DFT results

Q: What does r2SCAN shifted to the HSE06 gap + spin-orbit coupling give for Fr<sub>2</sub>Mg<sub>2</sub>Po<sub>3</sub> (C2/m, #12)?
A: The refractive index at long wavelengths is 2.45, the electronic permittivity is 5.98, the refractive index at 589 nm is 2.68, the birefringence at long wavelengths is 0.030, the birefringence at 589 nm is 0.076 and the onset of direct absorption at 1 per μm is 1.25 eV.